PdNi2Ge4 (R-3m); MACE-MPA-0 (machine-learned potential) (remark: without LO-TO splitting); highest optical phonon frequency at Γ 229 1/cm
Ge1 Si4 Sn1 (P3m1), ε_[0001] = +0.8%, uniaxial; DFT-PBEsol; density of electronic states g(E) within roughly 0.4 eV on either side of the Fermi level 0.111 states/eV per atom; E_strain 0.668 meV per atom; axial stress under uniaxial loading (tensile positive) 1.154 GPa